First-principles data

TaMoB in Cmcm, No. 63, (001) surface, film thickness 4.7 Å
functional: r2SCAN
surface energy: 3.66 J m⁻²

TaNbMoMn in P4mm, (110) surface, 11.0 Å film
functional: r²SCAN+rVV10
calculated energy gap: 0.00 eV

MgIn₄Ga₄ in I4/mmm, No. 139, (001) surface, film thickness 9.4 Å
functional: HSE06
work function: 3.94 eV

Ru₅Rh, (100)-cut slab, approximately 12 Å in thickness, {10-11}-oriented in the parent hexagonal frame, cobalt in place of the outermost ruthenium
functional: PBEsol
mean nearest-neighbour (NN) spacing: 2.540 Å
out-of-plane distance between the outermost atoms: 10.19 Å
substituent–host NN distance in the slab: 2.465 Å